First-principles data

| formula | space group | theory | calculated band gap E_g [eV] |
|---|---|---|---|
| MoNbKO6 | P4bm, no. 100 | r²SCAN+rVV10 | 0.81 |
| CoYSi2 | P21/m, no. 11 | r2SCAN meta-GGA | 0.00 |